Crystal & Symmetry & System & Theory & Remark & Result \\
\hline
a free-standing (101) film of 6 cation layers cut from anatase (I41/amd) TiO2 & - & 2×1 cell, bare, doped with 2 Y for Ti and 1 O vacancy per 39 Å² cell, dopants in the outermost cation layer & LDA on r2SCAN+rVV10 geometries & not checked against measurements & solution energy (taking up bixbyite Y2O3 and giving off rutile TiO2) 0.747 eV per Y; doping-induced change in the vacuum level difference (dopant-side surface minus opposite surface) -1.21 eV \\
amorphous form of Ga$_{2}$O$_{3}$ & - & Ga atom (bonded to 5 O; 3.78 Å from the defect) at an O vacancy (charge +2; the missing O was bonded to 3 Ga; nearest metals Ga at 1.7 Å, Ga at 2.1 Å, Ga at 2.8 Å, Ga at 3.1 Å and Ga at 3.6 Å) & HSE06 on r2SCAN geometries & such values missed their lab check; a learned potential made the glass; includes a lasting rearrangement of the glass & ⁷¹Ga QCC (C_Q) -19.6 MHz \\
gaseous PdF(hfac) & - & name: fluoro(hexafluoroacetylacetonato)palladium & G0W0@ωB97X-D3(BJ)//ωB97X-D3(BJ) & not checked against measurements & BE of occupied level 1 (levels counted from the highest, degeneracies grouped) 10.3 eV; BE of occupied level 2 (levels counted from the highest, degeneracies grouped) 10.9 eV; BE of occupied level 3 (levels counted from the highest, degeneracies grouped) 11.3 eV; BE of occupied level 4 (levels counted from the highest, degeneracies grouped) 11.4 eV; BE of occupied level 5 (levels counted from the highest, degeneracies grouped) 11.9 eV; BE of occupied level 6 (levels counted from the highest, degeneracies grouped) 12.4 eV \\
transition state of the gas-phase abstraction Pt(CH3)3Cp + NH2 → Pt(CH2)(CH3)2Cp + NH3 & - & doublet reaction channel & ωB97X-D3(BJ) & - & absolute value of the imaginary frequency 1719 cm⁻¹; Hirshfeld charge of the first reactant fragment 0.09 e; spin density summed over the first reactant's atoms 0.46 \\
GaN & - & complex formed by a Ca substitutional on Ga and an In substitutional on Ga, charge +1, spin 1, about Cs symmetry, nucleus: Ga with 4 N at 1.93 to 1.95 Å, 4.67 Å from the atom with the most spin, mean of 2 alike & r2SCAN on HSE06 geometries & - & Voronoi spin population of the atom 0.002 electrons \\
Ni$_{2}$Al$_{3}$ & P-3m1, trigonal & I bound to the Ni vacancy & r²SCAN & not checked against measurements; the lowest interstitial has a host atom off its site, which may take a high barrier to reach; in the undisturbed crystal it would dissolve less, bind to vacancies much more strongly and perhaps move faster & log10 of the vacancy concentration per host atom required to trap 50% of the I at 100 °C -18.3; log10 of the vacancy concentration per host atom required to trap 50% of the I at 400 °C -10.2; log10 of the vacancy concentration per host atom required to trap 50% of the I at 800 °C -6.4 \\
unsupported 6-cation-layer slab model of the rutile (P42/mnm) TiO$_{2}$ (110) surface & - & 2×1 cell, bare, doped with 1 N for O and 1 F for O per 38 Å² cell, dopants in the middle layers & r2SCAN+rVV10 & not checked against measurements & N dopant solution energy vs. HF and NH$_{3}$ taken in and H$_{2}$O expelled 1.552 eV per N; absolute change on doping in the vacuum-level difference between the two faces 0.13 eV \\
reaction Ru(C2H5)Cp(CO)2* → Ru(CH3CH)Cp(CO)2* + H* on Ru(10-11) & - & - & harmonic transition-state theory on rev-vdW-DF2 & this method missed its lab check on barriers; the barrier may be far too high, as the path may not begin at the reactant's lowest pose & log10(k$_{f}$/s⁻¹) at 200 °C 7.5; log10(k$_{f}$/s⁻¹) at 300 °C 8.6; log10(k$_{f}$/s⁻¹) at 400 °C 9.4; log10 of the reaction probability per incident gas molecule at 300 °C 0.0 \\
diamond-cubic Ge & Fd-3m & C on Ge's site next to C on Ge's site, net spin 0 μB at charge 0 and 1 μB at charge -1 & HISS & a lower electronic state was found; the pair isn't bound at some charges; one vibration describes it poorly; from an extrapolated curve; such values missed their lab check & dimensionless Huang–Rhys coupling constant S for the defect relaxing in charge state -1 from its charge 0 geometry 96 \\
amorphous La$_{2}$Si$_{2}$O$_{7}$ network & - & reaction Si-O + HBr → Si-Br + H-O of one molecule with one Si-O bond, attack on Si bonded to 4 O, cleaving one typical 1.66 Å bond to O that bridges 2 Si at 118° & r2SCAN+rVV10 & a learned potential made the glass; other bonds change too & ZPE correction to the energy of the unreacted molecule next to the bond (relative to the free gas and bare glass) 0.08 eV; ΔZPE of reaction (vs. free molecule + bare glass) 0.16 eV \\
CH$_{3}$CH$_{2}$O on (CH$_{3}$)$_{3}$CN-precovered Mo(110) (2.9 (CH$_{3}$)$_{3}$CN/nm²) & - & in-plane cell area 1.75 nm² & rev-vdW-DF2 & - & total net Bader charge summed over the adsorbate atoms -0.64 e; change in work function due to adsorption -0.19 eV; maximum harmonic vibrational wavenumber of the adsorbate 3019 cm⁻¹ \\
Si on C's site near the interface of Al2O3 on 4H-SiC(0001) & - & 0.5 Å into the 4H-SiC from interface 2, the C face, (000-1), of 4H-SiC against Al2O3, at a site bonded to 1 O + 3 Si & HSE & one site in one model; a metastable level; involves a charge that breaks a bond of the interface's own; not converged with the cell's size; this method missed its lab check & (0/-1) charge transition level above the VBM of 4H-SiC 1.91 eV; depth of the 0/-1 charge transition level below the conduction band edge of 4H-SiC 1.23 eV; ε(0/-1) − E$_{VBM}$, a-Al$_{2}$O$_{3}$ 4.36 eV; (0/-1) charge transition level below the CBM of amorphous Al$_{2}$O$_{3}$ 1.08 eV; (-1/-2) charge transition level above the VBM of 4H-SiC 1.25 eV; depth of the -1/-2 charge transition level below the conduction band edge of 4H-SiC 1.88 eV \\
4H-SiC & P6$_{3}$mc, hexagonal & interstitial Pt, neutral defect in the 4H polytype & GGA-PBEsol & from a small supercell, whose images affect the defect strongly & 3rd shortest Pt–C interatomic distance 2.18 angstrom; spring constant for stretching between platinum and the 3rd closest carbon atom 8.1 eV/Å²; 2nd shortest Pt-Si interatomic distance around Pt 2.25 angstrom; Pt–Si stretching force constant for the 2nd nearest Si atom 13.8 eV/Å²; 3rd shortest Pt–Si interatomic distance 2.29 angstrom; spring constant for stretching between platinum and the 3rd closest silicon atom 11.6 eV/Å² \\
AlN & - & complex formed by a Ge substitutional on Al and a Ge substitutional on Al, charge +1, spin 1/2, about Cs symmetry, nucleus: Al with 4 N at 1.88 to 1.90 Å, 6.23 Å from the atom with the most spin, mean of 2 alike & HSE & this charge is never the stable one; rough, as it's sensitive to the k-mesh; the isotropic part lacks core polarization & principal ²⁷Al hyperfine coupling of smallest magnitude 12.7 MHz; intermediate-magnitude principal value of the ²⁷Al hyperfine tensor 12.9 MHz; largest-magnitude principal value of the ²⁷Al hyperfine tensor 13.5 MHz \\
additional lanthanum atom in the amorphous Ta$_{2}$N matrix & - & initial guess: largest voids, structure relaxed, mean across sites & PBEsol on r2SCAN geometries & the same calculation in r2SCAN missed its lab check; a learned potential made the glass; other atoms move most in some hops; an estimate, as the glass settled further at some sites; single hops understate the barrier to diffusion & solution energy at the transition state of the lowest-barrier hop (bulk La reference) 3.04 eV \\
rutile GeO2 & P42/mnm & Zn on Ge's site, charge +1, spin 3/2, about C2h symmetry, nucleus: Ge with 6 O at 1.82 to 1.93 Å, 1.93 Å from the atom with the most spin, mean of 2 alike & HSE & - & nuclear quadrupole coupling constant C$_{Q}$ of ⁷³Ge 19.6 MHz; η$_{EFG}$ 0.28; Voronoi spin population of the atom -0.009 electrons; s contribution to the site's PAW-sphere spin magnetisation -0.005 electrons; integrated p spin density inside the atomic PAW sphere -0.009 electrons; d-orbital spin population in the atom's PAW sphere -0.001 electrons \\
amorphous Ga-Zn oxide (Ga:Zn = 2:1) & - & O atom (bonded to 3 Ga; 3.16 Å from the defect) at an O vacancy holding one H (charge +1; as H on metal; the missing O was bonded to 2 Ga and 2 Zn; nearest metals Ga at 1.7 Å, Ga at 2.2 Å, Zn at 2.5 Å, Zn at 2.5 Å and Zn at 2.9 Å) & r²SCAN & not checked against measurements; a learned potential made the glass; without the cell's charged background, about 0.2 eV higher per unit of positive charge; with the core hole its sign may differ & initial-state O 1s core-level shift (CLS) from the mean O binding energy in the defect-free film 0.17 eV; O 1s binding energy shift in the initial-state approximation, relative to the same atom without the defect 0.16 eV \\
bare β-Si3N4(10-10) & - & etch step CCl4(g) → CCl3 (near the surface, with no covalent bond to it) + Cl (on 1 Si), with the surface's N-Si and N-Si parted (CCl4 breaking its C-Cl bond), 1.32 nm² cell & r2SCAN+rVV10 & a lower product lies off this path & outward dipole moment of the cell with the products adsorbed, relative to the unreacted surface 0.03 e Å \\
amorphous indium zinc oxide with an atomic In:Zn ratio of 1:5 & - & O atom (of a hydroxyl; neighbours Zn at 2.03 Å (which has 4 O), In at 2.24 Å (6 O), In at 2.26 Å (5 O); H at 1.011 Å; 1.01 Å from the defect) at interstitial H (charge +1; as a hydroxyl; nearest metals Zn at 2.3 Å, Zn at 2.4 Å, In at 2.5 Å, In at 2.7 Å and Zn at 2.9 Å), broadening width 1 eV, energies corrected to reproduce the experimental peak in ZnO & LAK with a full core hole on r2SCAN geometries & not checked against measurements; a learned potential made the glass & O K-edge XAS peak cross-section (1st of 2 peaks) 0.66 Mb; O K-edge XANES peak height (absolute cross section, 2nd of 2 peaks) 1.74 Mb \\
missing O atom with N added, near the boundary of amorphous HfO$_{2}$ on amorphous InGa$_{3}$Zn$_{2}$O$_{8}$ & - & d$_{int}$ = 0.7 Å (in a-InGa$_{3}$Zn$_{2}$O$_{8}$, from interface #1) & r²SCAN & one site in one model; a metastable level in HSE06; the glass itself may hold the carrier; includes a wider rearrangement of the stack; the same calculation in HSE06 missed its lab check & ε(+4/+3) − E$_{VBM}$, a-InGa$_{3}$Zn$_{2}$O$_{8}$ 1.14 eV \\
hexagonal La2O3 & P-3m1 & Cr on La's site, charge 0, spin 3/2, about Cs symmetry, nucleus: La with 7 O at 2.34 to 2.74 Å, 3.38 Å from the atom with the most spin, mean of 3 alike & DD-PBE0 on HSE06 geometries & - & Voronoi spin population of the atom 0.003 electrons \\
amorphous SnO$_{2}$ network & - & reaction Sn-O + NH3 → Sn-NH2 + H-O of one molecule with one Sn-O bond, at the bond with the most stable TS found & PBE0-D3(BJ) on r2SCAN+rVV10 geometries & barely checked against measurements; a learned potential made the glass; probably about 0.2 eV too low, to judge by coupled cluster on molecules; the search is unsure in glasses with a metal; the attacked bond doesn't fully break; includes the molecule's move from another atom, where it may react more easily & activation energy E$_{a}$ from the lowest-energy pre-reaction state at the bond 0.48 eV \\
amorphous In-Ga-Zn oxide (In:Ga:Zn = 2:1:3) & - & Zn atom (bonded to 4 O; 2.49 Å from the defect) at an O vacancy (charge 0; the missing O was bonded to 1 In and 2 Zn; nearest metals Zn at 1.2 Å, In at 1.8 Å, Zn at 2.5 Å, Zn at 3.3 Å and Zn at 3.3 Å) & HSE06 on r2SCAN geometries & such values missed their lab check; a learned potential made the glass; the sign means little, as η is near 1 & electric quadrupole interaction constant C_Q(⁶⁷Zn) 26.1 MHz \\
clean α-Al$_{2}$O$_{3}$(1-102) & - & surface Al atom (bonded to 5 O, and to F of the adsorbate; level with the adsorbate-free surface's top heavy atom) beside reacted HF (split into F (on Al) and H (on O)), surface coverage 0.82 nm⁻² & PBEsol ΔSCF on r2SCAN+rVV10 geometries & its lab check passed, but had no case like this; its calibration, in a metal, may not carry over; other products may be lower & Al 2p3/2 core-level binding energy (CLBE, from the surface's pre-adsorption vacuum level, aligned to one measured peak) 79.00 eV \\